First-principles data

DFT (r2SCAN) predicts that a (111) slab of tetragonal Hf$_{4}$TaRu$_{5}$ [P4/mmm] has a surface energy of 2.53 J/m².